Simulation summary

According to HSE06 on r2SCAN+rVV10 geometries, an (010)-oriented 180° domain boundary in polar orthorhombic ZrO2, space group Pca2_1 (biaxially strained by +2% in the plane normal to the polar axis, with the tetragonal pattern kept and the polar layers offset by half a cell) (remark: not checked against measurements) has a calculated band gap (of a single domain, on the supercell's k-mesh) of 5.52 eV, a calculated band gap (with the walls, on the supercell's k-mesh) of 5.52 eV, a valence band edge relative to a single domain's of 0.01 eV and a conduction band edge relative to a single domain's of 0.01 eV.